First-principles data

tetragonal NiGe (nickel germanide) in P4/nmm, no. 129, Fe at the Ni position, site fraction 1/16 / PBEsol / energy of substitution: 0.2 eV
tetragonal PdPtGe(100) slab in I$\bar{4}$m2, no. 119, 6.0 Å thin film / HSE06 / mean density of states in a window of roughly ±0.2 eV centred on E$_F$: 0.239 states/eV per atom
tetragonal La$_2$CoZnBi in P4/mmm, no. 123 / optPBE-vdW / mean density of states in a window of roughly ±0.4 eV centred on E$_F$: 0.434 states/eV per atom
rhombohedral Ta$_4$MoS$_{10}$ in R3m, no. 160, vanadium at the Ta position (site 4 of 4), V doping level: 25% / rVV10 / mean density of states in a window of roughly ±0.4 eV centred on E$_F$: 0.491 states/eV per atom / spin polarization near the Fermi level: -8.54 % / M$_{tot}$ per cell: 0.903 μ_B / largest local spin magnetic moment μ$_{spin}$: 0.837 μ_B
orthorhombic MgSnO$_2$ in Pmm2, no. 25, Sb at the Sn position (site 1 of 2), site fraction 1/6 / HSE06 (remark: doubtful: it includes the strain energy of another functional's geometry) / energy of substitution: 1.7 eV
tetragonal CdAs$_2$ (cadmium diarsenide) in I4$_1$22, no. 98, Mn at the Cd position, site fraction 1/16 / PBEsol / calculated E$_{gap}$ (HOMO-LUMO): 0.161 eV
orthorhombic MnBiO$_4$ in Cmmm, no. 65, Mg at the Mn position, site fraction 1/4 / r2SCAN / mean density of states in a window of roughly ±0.4 eV centred on E$_F$: 0.138 states/eV per atom / spin polarization near the Fermi level: 32.77 % / M$_{tot}$ per cell: 10.2 μ_B / largest local spin magnetic moment μ$_{spin}$: 3.450 μ_B
Sc3PdGa2 in P4/mmm, (101) surface, 9.4 Å film / PBEsol / calculated bandgap energy: 0.0 eV
tetragonal HfTiNi$_2$Ge$_4$ in P4mm, no. 99, Ta at the Hf position, site fraction 1/4 / r2SCAN+SOC (remark: doubtful: it includes the strain energy of another functional's geometry) / energy of substitution: 1.0 eV
tetragonal NbNi$_9$Si$_2$ in P4/mmm, no. 123, Pd at the Ni position (site 1 of 4), site fraction 1/36 / PET-OMat-S (machine-learned potential) / energy of substitution: 0.4 eV
cubic CaPt$_4$Ag in F$\bar{4}$3m, no. 216, neutral Ag-on-Pt antisite defect, 24 atoms per supercell, pure elements as reference / PET-OMat-S (machine-learned potential) / E$_f$: 0.6 eV
rhombohedral WB$_2$ (tungsten diboride) in R$\bar{3}$m, no. 166, (11$\bar{2}$0) surface plane, 9.0 Å thin film / r2SCAN+SOC / work function: 5.0 eV